Crystal & System & Method & Remark & net Pt atom uptake per ALD cycle at 100 °C [atoms/nm²] \\
\hline
Pt(CH3)2(cod)/O3/H2 thermal ALD of Pt on Pt(111) & doses: 10 Pa for 2 s then 100 Pa for 10 s then 100 Pa for 10 s, with 5 s purges, cod: 1,5-cyclooctadiene & a mean-field microkinetic model on optB88-vdW//rev-vdW-DF2 (worse than guessing on published processes) & this model missed its lab check; the precursor already loosens a ligand as it lands; the model has no sink for the precursor's carbon, so any that stays limits growth; no growth of Pt; that may be false, as this functional puts deposition too far uphill & 0.00 \\